According to r2SCAN, tetragonal ordered GeTe0.4S1.6 [I-4] has a modulus of elasticity in shear of 14 GPa and an elastic modulus of 35 GPa.

According to r2SCAN, cubic Os4Ta3Li [Im-3m] has a modulus of elasticity in shear of 148 GPa and an elastic modulus of 376 GPa.

According to r2SCAN, trigonal V6Ti6Zn8N9 [P-3] has a modulus of elasticity in shear of 92 GPa and an elastic modulus of 230 GPa.

At the r2SCAN level, Ba5SrPb2Ti3SnO18 [P1] shows a modulus of elasticity in shear of 53 GPa and an elastic modulus of 139 GPa.

According to r2SCAN, rhombohedral W3Na2S4 [R-3] has a modulus of elasticity in shear of 35 GPa and an elastic modulus of 88 GPa.

At the PBEsol level, tetragonal Al2RuLi [P4/mmm] shows a modulus of elasticity in shear of 82 GPa and an elastic modulus of 195 GPa.

According to r²SCAN+rVV10, orthorhombic ZnGeN2 [Pna21] has a modulus of elasticity in shear of 103 GPa and an elastic modulus of 262 GPa.

According to r2SCAN, monoclinic GaInCs2Se4 [C2] has a modulus of elasticity in shear of 6 GPa and an elastic modulus of 16 GPa.

According to r2SCAN, orthorhombic Mn8Ge [Cmcm] has a modulus of elasticity in shear of 55 GPa and an elastic modulus of 133 GPa.

According to r2SCAN, VW2O6 [P42/mnm] has a modulus of elasticity in shear of 128 GPa and an elastic modulus of 332 GPa.

At the r²SCAN+U level, Ba7CuFe8As16O44 [Amm2] shows a modulus of elasticity in shear of 34 GPa and an elastic modulus of 86 GPa.

At the r²SCAN+rVV10 level, tetragonal AlGeAsO6 [P42nm] shows a modulus of elasticity in shear of 159 GPa and an elastic modulus of 394 GPa.

According to r2SCAN, orthorhombic Cr2AlO5 [Cmcm] has a modulus of elasticity in shear of 87 GPa and an elastic modulus of 228 GPa.

At the r²SCAN+U level, Co2TeO6 [P-31m] shows a modulus of elasticity in shear of 160 GPa and an elastic modulus of 397 GPa.

According to r2SCAN, tetragonal Ir2RuGe7 [I4/mmm] has a modulus of elasticity in shear of 78 GPa and an elastic modulus of 202 GPa.

According to r2SCAN, hexagonal Os4Hf9B [P63/mmc] has a modulus of elasticity in shear of 72 GPa and an elastic modulus of 191 GPa.

According to r2SCAN, Ti9Ru15Ge8 [Amm2] has a modulus of elasticity in shear of 119 GPa and an elastic modulus of 306 GPa.

At the r2SCAN level, monoclinic In2NiZn21Te24 [Pm] shows a modulus of elasticity in shear of 24 GPa and an elastic modulus of 62 GPa.

According to r2SCAN, LiSiB6 [Imma] has a modulus of elasticity in shear of 148 GPa and an elastic modulus of 340 GPa.

According to r2SCAN, orthorhombic Ir2K6O9 [Pmmn] has a modulus of elasticity in shear of 18 GPa and an elastic modulus of 45 GPa.

At the r2SCAN level, orthorhombic strontium pyroantimonate [Imma] shows a modulus of elasticity in shear of 89 GPa and an elastic modulus of 222 GPa.

At the r2SCAN level, CoRuP2 [Pmc21] shows a modulus of elasticity in shear of 112 GPa and an elastic modulus of 286 GPa.

At the r2SCAN level, monoclinic LaLiO2 [P21/c] shows a modulus of elasticity in shear of 53 GPa and an elastic modulus of 136 GPa.

According to r²SCAN+rVV10, tetragonal In4GeTe4 [I-4] has a modulus of elasticity in shear of 17 GPa and an elastic modulus of 44 GPa.